At the hybrid DFT (HSE06) level, TlBa3InO5Cl2 in I4mm shows a calculated least direct gap of 2.57 eV.